* MoNi₂Si₂ in C2/c: r2SCAN ρ 7.31 g/cm^3, energy relative to competing phases 126 meV per atom, crystal binding energy relative to isolated atoms 5.24 eV atom⁻¹, D(EF) 0.45 per eV per atom
* SrCoMnN2 in P42/mmc: r2SCAN ρ 6.06 g/cm^3, energy relative to competing phases 282 meV per atom, crystal binding energy relative to isolated atoms 4.25 eV atom⁻¹, D(EF) 0.29 per eV per atom
* GaTaO2 in Cmcm: r2SCAN ρ 8.17 g/cm^3, energy relative to competing phases 171 meV per atom, crystal binding energy relative to isolated atoms 6.15 eV atom⁻¹, D(EF) 0.16 per eV per atom
* Ni2TeS2 in P-3: r2SCAN+rVV10 ρ 5.68 g/cm^3, energy relative to competing phases 46 meV per atom, crystal binding energy relative to isolated atoms 4.08 eV atom⁻¹, D(EF) 0.43 per eV per atom
* Y₂MoN₄ in P2₁: r2SCAN ρ 5.15 g/cm^3, energy relative to competing phases 80 meV per atom, crystal binding energy relative to isolated atoms 5.99 eV atom⁻¹
* BaTi₅Al₃ in P4/nmm: r2SCAN ρ 3.92 g/cm^3, energy relative to competing phases 144 meV per atom, crystal binding energy relative to isolated atoms 4.21 eV atom⁻¹, D(EF) 0.66 per eV per atom
* Ba₂SrAl₂N₄ in P2/c: r2SCAN ρ 5.10 g/cm^3, energy relative to competing phases 12 meV per atom, crystal binding energy relative to isolated atoms 4.72 eV atom⁻¹
* NiMn₂O₄ in P2/m: r2SCAN+U ρ 5.06 g/cm^3, energy relative to competing phases 72 meV per atom
* Fr₂HgO₂ in R3̄m: r2SCAN ρ 6.14 g/cm^3, energy relative to competing phases 49 meV per atom
* Ta₃W in P4/mmm: r2SCAN ρ 17.33 g/cm^3, energy relative to competing phases 16 meV per atom, crystal binding energy relative to isolated atoms 8.01 eV atom⁻¹, D(EF) 1.02 per eV per atom
* LiZn₃Sc₂S₆ in P3m1: r2SCAN+rVV10 ρ 3.60 g/cm^3, crystal binding energy relative to isolated atoms 4.29 eV atom⁻¹, D(EF) 0.194 per eV per atom
* MnCrF₇ in Cccm: r2SCAN+U+rVV10 ρ 3.00 g/cm^3, energy relative to competing phases 127 meV per atom
* HfTe₂ in Fd3̄m: r2SCAN+rVV10 ρ 7.72 g/cm^3, energy relative to competing phases 21 meV per atom, crystal binding energy relative to isolated atoms 4.86 eV atom⁻¹, D(EF) 0.05 per eV per atom
* BaAgTe₂ in C2/c: r2SCAN ρ 6.42 g/cm^3, crystal binding energy relative to isolated atoms 3.46 eV atom⁻¹
* Y₃RuSb₆ in R3̄m: r2SCAN+rVV10 ρ 6.64 g/cm^3, energy relative to competing phases 263 meV per atom, crystal binding energy relative to isolated atoms 4.32 eV atom⁻¹, D(EF) 0.55 per eV per atom
* Pb₉TiO₁₁ in P4: r2SCAN+rVV10 ρ 9.11 g/cm^3, energy relative to competing phases 64 meV per atom, crystal binding energy relative to isolated atoms 4.58 eV atom⁻¹
* alpha-cristobalite SiO₂: r2SCAN ρ 2.34 g/cm^3, energy relative to competing phases 7 meV per atom, crystal binding energy relative to isolated atoms 6.44 eV atom⁻¹ [measured: density = 2.3 g/cm³ (cristobalite, tetragonal), cohesive energy = 6.377 eV per atom (α-cristobalite, 0 K)]
* CuSiO₃ in Pmc2₁: r2SCAN+U ρ 4.05 g/cm^3, energy relative to competing phases 43 meV per atom
* Y₂MoO₅ in P1̄: r2SCAN ρ 5.62 g/cm^3, energy relative to competing phases 48 meV per atom, crystal binding energy relative to isolated atoms 6.73 eV atom⁻¹
* ZnIn₂SnO₆ in Pna2₁: r2SCAN+rVV10 ρ 6.87 g/cm^3, energy relative to competing phases 16 meV per atom, crystal binding energy relative to isolated atoms 4.61 eV atom⁻¹
* Cr₂SiOSe₄ in C2/m: r2SCAN+rVV10 ρ 4.50 g/cm^3, energy relative to competing phases 67 meV per atom, crystal binding energy relative to isolated atoms 4.37 eV atom⁻¹
* Fe₈Ti₃O₁₆ in P2/m: r2SCAN+U ρ 4.58 g/cm^3, energy relative to competing phases 121 meV per atom
* MnFeF₅ in P1̄: r2SCAN+U ρ 3.74 g/cm^3, energy relative to competing phases 22 meV per atom
* MnPd₄ in I4/m: r2SCAN ρ 10.71 g/cm^3, energy relative to competing phases 9 meV per atom, crystal binding energy relative to isolated atoms 4.22 eV atom⁻¹, D(EF) 0.97 per eV per atom
* NbP in P6̄m2: r2SCAN+rVV10 ρ 6.46 g/cm^3, crystal binding energy relative to isolated atoms 6.27 eV atom⁻¹, D(EF) 0.185 per eV per atom [measured: NbP (tetragonal, I41md): density = 6.5 g/cm³ (298 K)]
* Ti₂Te₃ in C2/m: r2SCAN+rVV10 ρ 6.32 g/cm^3, energy relative to competing phases 22 meV per atom, crystal binding energy relative to isolated atoms 4.32 eV atom⁻¹, D(EF) 0.48 per eV per atom
* MgSb5 in P-3m1: r2SCAN+rVV10 ρ 5.86 g/cm^3, crystal binding energy relative to isolated atoms 2.74 eV atom⁻¹, D(EF) 0.146 per eV per atom
* Co₂ZnGe in Fm3̄m: r2SCAN ρ 9.22 g/cm^3, energy relative to competing phases 41 meV per atom, crystal binding energy relative to isolated atoms 3.73 eV atom⁻¹, D(EF) 0.34 per eV per atom
* HfVZn₂ in R3̄m: r2SCAN ρ 9.57 g/cm^3, energy relative to competing phases -4 meV per atom, crystal binding energy relative to isolated atoms 3.71 eV atom⁻¹, D(EF) 0.39 per eV per atom
* In₆ReO₁₂ in R3̄: r2SCAN ρ 7.57 g/cm^3, energy relative to competing phases 43 meV per atom, crystal binding energy relative to isolated atoms 4.74 eV atom⁻¹
* Ag₂PdAl in P2₁: r2SCAN ρ 9.12 g/cm^3, energy relative to competing phases 26 meV per atom, crystal binding energy relative to isolated atoms 3.79 eV atom⁻¹
* CaSiO₂ in P1̄: r2SCAN ρ 2.84 g/cm^3, energy relative to competing phases 93 meV per atom, crystal binding energy relative to isolated atoms 5.93 eV atom⁻¹